DFT results

RPBE//rev-vdW-DF2 gives the reaction MoH2(EtCp)2* → MoH(EtCp)2* + H* on Mo(110) precovered with 9.1 O per nm² (1.75 nm² cell) an energy of the transition state relative to the gas-phase reactant of -0.21 eV and an energy of the transition state less that on the clean surface, both relative to the gas of 1.75 eV.
r2SCAN+rVV10//rev-vdW-DF2 predicts that the surface reaction N$_{2}$H$_{4}$(ads) → 2 NH$_{2}$(ads) on Ir(111) with 1.9 preadsorbed Cp ligands per nm² (1.61 nm² cell) (remark: the same calculation in rev-vdW-DF2 missed its lab check on clean surfaces' barriers; the layer has a lower arrangement that the search missed; any barrier to entering the layer is left out) has an energy of the transition state relative to the gas-phase reactant of -1.18 eV.
r2SCAN+rVV10//rev-vdW-DF2 gives the elementary step RhCl(CO)$_{2}$* → Rh(CO)$_{2}$* + Cl* on H-covered Rh(211) with 11.2 preadsorbed H atoms per nm² (1.07 nm² cell) (remark: the same calculation in rev-vdW-DF2 missed its lab check on clean surfaces' barriers; the barrier may be too high, as the path starts above the reactants' lowest state; any barrier to entering the layer is left out; the slab's lower magnetic state isn't used) an energy of the transition state relative to the gas-phase reactant of -3.80 eV.
RPBE//rev-vdW-DF2 gives the formation of HCO* and H* from HCHO* on the Ru(0001) slab with Cp preadsorbed at a surface density of 1.9 nm⁻² (1.59 nm² cell) (remark: any barrier to entering the layer is left out; a reactant or product has no intact minimum) an energy of the transition state relative to the gas-phase reactant of -0.37 eV.